Calculations on ordered K0.5Rb0.5F2 in Cmmm, no. 65 with RPA@r2SCAN (remark: doubtful: the cell and its end members may not have kept one structure) yield a formation energy referenced to the I4/mmm phases of RbF2 and KF2 of -1.416 meV per atom.
Calculations on BeSe in P-3m1 with rev-vdW-DF2 yield a lowest zone-center optical phonon frequency (negative if imaginary) of 88.52 cm^-1, a lattice thermal conductivity at 300 K, averaged over x, y and z of 35.17 W/m-K, a lattice thermal conductivity perpendicular to the c axis at 300 K of 51.51 W/m-K, a κ_ph ∥ c at 300 K of 2.494 W/m-K and a mean κ_lat of the monoisotopic crystal at T = 300 K of 40.44 W/m-K.